First-principles data

When silver chromium niobium sulfide (Ag<sub>2</sub>Cr<sub>3</sub>NbS<sub>8</sub>) (R-3m) (parallel magnetic moments) is calculated with PBEsol, the net magnetization is 0.61 μB/atom.

When the La-Y-Zn-Ga compound LaY<sub>3</sub>Zn<sub>3</sub>Ga (R3m) (25% unlike-species pairs, R3m ordering) is calculated with r2SCAN, the cell volume per atom is 23.7 Å3/atom.

We ran WC on the La-Y-Bi compound LaY<sub>5</sub>Bi<sub>6</sub> (C2/m) and found that its D(E) averaged from about 0.4 eV below to about 0.4 eV above E<sub>F</sub> is 0.179 states/eV per atom.

When ordered TiTaSe<sub>3.5</sub>Te<sub>0.5</sub> (Pm) is calculated with rMS-RPBEl, the D(E) averaged from about 0.4 eV below to about 0.4 eV above E<sub>F</sub> is 0.429 states/eV per atom.

When titanium platinum germanide (TiPtGe) (P4/nmm) (under biaxial strain of +0.75% in the (001) plane) is calculated with PET-OMAD-S (machine-learned potential), the energy difference ΔE with respect to the unstrained lattice is 0.971 meV per atom and the avg. in-plane stress (+ = tension) is 1.173 GPa.

We ran PET-MAD-S 1.6 (machine-learned potential) on the Ta-Ir-Cu-Al compound Ta<sub>4</sub>IrCu<sub>3</sub>Al<sub>4</sub> (Amm2) (at 10 gigapascals) and found that its cell volume per atom is 13.9 Å3/atom.

We ran mBEEF on the Sc-Co-Ga compound Sc<sub>3</sub>CoGa (P6<sub>3</sub>/mmc) and found that its D(E) averaged from about 0.2 eV below to about 0.2 eV above E<sub>F</sub> is 0.811 states/eV per atom.

We ran HSE06 on the Co-Fe-Al compound Co<sub>2</sub>FeAl (Fm-3m) and found that its calculated energy band gap is 0.00 eV.